Simulation summary

| compound | case | method | net spin within the atom's Voronoi cell [electrons] |
|---|---|---|---|
| monoclinic HfO2 | Ba_Hf-Sn_Hf complex, charge -1, spin 1/2, about C1 symmetry, nucleus: Sn with 6 O at 1.99 to 2.15 Å, part of the defect, 2.91 Å from the atom with the most spin | r²SCAN on HSE06 geometries | -0.004 |